Simulation summary

Q: What does PBEsol give for ceria (CeO2) (Fm-3m) (at 10 GPa)?
A: The hole mass (harmonic mean over directions) is 1.272 m_e.

Task: estimate the PBE+D3 result for Na2 O1 (Fm-3m, no. 225) (remark: doubtful).
Answer: hole mass (harmonic mean over directions) 1.221 m_e